Pnma Ru2Si(001) on P213 RuSi(110); r²SCAN+rVV10 (remark: this method failed a lab check: work of separation); work of separation W_sep: 4.44 J m⁻²
TbAs(100) [Fm-3m]/BaZrN2(001) [P4/nmm] stack; r²SCAN+rVV10 (remark: this method failed a lab check: work of separation); work of separation W_sep: 1.32 J m⁻²
Ta(110) [Im-3m]/LuVO4(110) [I41/amd] stack; r²SCAN+rVV10 (remark: this method failed a lab check: work of separation); work of separation W_sep: 2.23 J m⁻²
MgPd(110) [Pm-3m]/InSe(0001) [P63/mmc] stack; r²SCAN+rVV10 (remark: this method failed a lab check: work of separation); work of separation W_sep: 0.65 J m⁻²
Pm-3m PrCd(110) on R-3c Ti2O3(01-12); r²SCAN+rVV10; work of separation W_sep: 1.47 J m⁻²; shortest nearest-neighbor distance across the interface: 2.41 Å; work function of PrCd minus that of Ti2O3: 0.54 eV
P63/mmc MgMoN2(0001) on I-42m Zr3GeO8(101); r²SCAN+rVV10; work of separation W_sep: 3.35 J m⁻²; shortest nearest-neighbor distance across the interface: 1.91 Å; dipole potential step across the interface: 0.13 eV
Ge2ON2(110) [Cmc21]/BaSiN2(010) [Cmce] stack; r²SCAN+rVV10; work of separation W_sep: 0.94 J m⁻²; shortest nearest-neighbor distance across the interface: 1.87 Å; dipole potential step across the interface: 2.20 eV
Co(0001) on Y2Si2O7(110); r²SCAN+rVV10 (remark: this method failed a lab check: a work of adhesion's change between two substrates); work of separation W_sep: 1.10 J m⁻²; work of adhesion (capped at twice the metal surface energy): 1.10 J m⁻²; contact angle: 125 °
PbSe(110) [Fm-3m]/NbFeSb(110) [F-43m] stack; r²SCAN+rVV10; work of separation W_sep: 2.14 J m⁻²; shortest nearest-neighbor distance across the interface: 2.40 Å; dipole potential step across the interface: -0.12 eV
P-6m2 LiPd(10-10) on C2/m Ga2O3(100); r²SCAN+rVV10 (remark: this method failed a lab check: work of separation); work of separation W_sep: 0.89 J m⁻²
Ag(001) on TiSi2(111) (C49 structure); r²SCAN+rVV10; work of separation W_sep: 1.83 J m⁻²; work of adhesion (capped at twice the metal surface energy): 1.83 J m⁻²; contact angle: 66 °; interlayer distance at the interface: 1.82 Å
Si(110) [Fd-3m]/SnO2(110) [P42/mnm] stack; r²SCAN+rVV10; work of separation W_sep: 2.59 J m⁻²; shortest nearest-neighbor distance across the interface: 1.69 Å; dipole potential step across the interface: -0.71 eV